1. (110)-oriented Heusler TiPd2Al surface, 15.3 Å thick: r2SCAN+SOC density of electronic states g(E) within roughly 0.2 eV on either side of the Fermi level 0.676 states/eV per atom
2. TiVRhGa [F-43m]: DFT (PBEsol) lowest ω_opt(Γ) (< 0 if imaginary) 197.3 cm-1
3. tetragonal AgAlSnSe4 [I-4], P_Se defect, 1/20 substitution: r2SCAN meta-GGA total spin moment per cell 1 μB, maximum site-projected spin moment 0.425 μB
4. tetragonal ordered Cd0.6Zn0.4Se0.2Te0.8 [I-4m2]: DFT (PBEsol) elastic constant C13 39.41 GPa, elastic constant C33 60.54 GPa, elastic constant C44 22.66 GPa, Poisson's ratio (Voigt–Reuss–Hill average) 0.336, longitudinal acoustic velocity (polycrystalline average) 3.461 km s⁻¹, isotropic aggregate V_S 1.721 km s⁻¹
5. monoclinic Sr2GdRuO6 [P21/c], neutral Sr_Ru defect, 40-site supercell: DFT (PBEsol) (remark: not the ground state) mean outward NN displacement Δr around the defect 0.335 Å, maximum host-atom displacement Δr_max 0.611 Å
6. orthorhombic CaSn2S5 [Pmmn], freestanding sheet, number of layers: 2: HSE06+D3(BJ) electron effective mass m* 0.29 m_0
7. MnFe3Ni2 [C2/m]: DFT (PBEsol) (remark: doubtful) formation energy 0.00 eV/atom
8. Pb2Sn4Zn2SeS7 [P1]: r2SCAN meta-GGA (remark: doubtful: it includes the strain energy of another functional's geometry) ΔE_mix vs. Cm PbSn2ZnS4 and Cm PbSn2ZnSe4 -0.289 meV/atom